First-principles data

Crystal	Symmetry	System	Method	Remark	Result
BaCaCuIn	R3m	-	PBEsol	-	volume 33.5 Å³/atom
ScPdSn	F-43m	-	HSE06	-	lowest optical phonon at the zone centre (negative if imaginary) 147.5 cm⁻¹
InGa4N3Sb2	R3m	-	HSE06	-	density of states within about 0.2 eV of the Fermi level 0.229 states/eV per atom
VAu₃	P4/nmm	-	AM05	-	density of states within about 0.2 eV of the Fermi level 0.745 states/eV per atom
Na₄Ca₄As₃P	P4̄3m	-	HSE06	doubtful: it includes the strain energy of another functional's geometry	energy of mixing from NaCaP and NaCaAs in the F-43m structure 1.459 meV/atom
Pd₅AgSi	P4/mmm	-	PBEsol	-	elastic constant C33 239.8 GPa; elastic constant C44 57.56 GPa; Poisson's ratio (Hill average) 0.359; longitudinal speed of sound in a polycrystal 4.898 km/s; transverse speed of sound in a polycrystal 2.300 km/s; elastic Debye temperature 312.2 K
VPbO₂	R3̄m	+3% uniaxial strain along [1-100]	MS-B86bl	-	net magnetic moment 0.46 μB/atom
Ti2WSi6	C222	-	HSE06	-	density of states within about 0.2 eV of the Fermi level 0.216 states/eV per atom
In4S4TeSe	Imm2	-	PBEsol	-	static dielectric constant 8.6
B2PAs	Pmc21	+2.4% biaxial strain in the (001) plane, other dimensions held	HSE06	-	calculated band gap 1.40 eV
WCo₂	Cmcm	-	MACE-MPA-0 (machine-learned potential)	-	formation energy 0.03 eV/atom
CuSiS₃	Pmma	-	LDA	doubtful: it includes the strain energy of another functional's geometry	formation energy -0.43 eV/atom
FeNi5	P-62m	-	LDA	-	net magnetic moment 0.90 μB/atom
FePtPdNi₅	P4/mmm	-	HSE06	-	volume 12.3 Å³/atom
BeAu₂SiTe₄	I4̄	-	r2SCAN	-	density 7.117 g/cm³; mean distance to the nearest neighbour 2.538 Å; lattice constant a 6.135 Å; lattice constant c 11.67 Å; mean distance from the Au site to its 4 nearest neighbours 2.729 Å
Sr₂CoAuP	P4/mmm	-	PET-OMat-S (machine-learned potential)	without LO-TO splitting	highest zone-center phonon frequency 583 cm-1
Ir₅Cd	P4/mmm	on the lattice of Pt5Cd	r2SCAN	-	mean distance to the nearest neighbour 2.723 Å; mean distance from the Ir site to its 12 nearest neighbours 2.795 Å
HgZn₃Se₂Te₂	Cm	-	PBEsol	-	bulk modulus 53 GPa
CsKPdI₂Cl₂	P2/m	-	PBEsol	doubtful: the cell and its end members may not have kept one structure	energy of mixing from CsKPdCl4 and CsKPdI4 in the Pmmm structure 0.890 meV/atom
SrZn₂F₆	P3̄1m	+1% uniaxial strain along [1-100]	r2SCAN+D3(BJ)-ATM	-	calculated smallest direct gap 5.578 eV
MAX-phase Mo₂GaC	-	+1% biaxial strain in the (0001) plane	PBEsol+DMFT	-	largest lasting moment of a d shell in the paramagnet 0.105 μB; largest instantaneous moment of a d shell 1.746 μB; mass enhancement of the quasiparticles 1.096
HfTiCSb	P6₃mc	-	HSE06	-	formation energy -0.81 eV/atom
CaMgSbCl	R3̄m	-	HSE06+D3	-	calculated smallest direct gap 2.669 eV
rock-salt RaSe	Fm3̄m	-	PBEsol	-	formation energy -1.91 eV/atom